First-principles data

the (11-2) Al3Si2Y2 surface [C2/m] (Si-terminated, with Y2Al3 beneath) was studied in r2SCAN, where its surface energy equals 1.1 J/m2.